| formula | space group | case | method | remark | DFT-RPBE CH4 dissociation barrier starting from the gas-phase molecule [eV] | DFT-RPBE transition state energy for dissociative chemisorption of CH4 [eV] | RPBE energy of CH4 fragments coadsorbed on neighboring sites [eV] |
|---|---|---|---|---|---|---|---|
| cubic niobium-three-tin | - | (100) face | RPBE | on (100), next to Nb | 0.38 | 0.38 | -0.98 |
| tetragonal Zn3Pd4Ti | I4/mmm, no. 139 | (114) face | RPBE | on (114), C next to Ti, H to Pd and Ti | 1.02 | 1.02 | 0.51 |
| monoclinic Ga3CuNd3 | C2/m, no. 12 | (20-1) face | RPBE | on (20−1), C next to Nd, H to Ga and Nd | 1.183 | 1.18 | 0.52 |
| orthorhombic Hf5Ge4 | Pnma, no. 62 | (010) face | RPBE | on (010), next to Hf | 1.148 | 1.15 | -0.03 |
| monoclinic Pt5Ge2 | C2/c, no. 15 | (100) face | RPBE | on (100), next to Pt | 1.46 | 1.46 | 1.09 |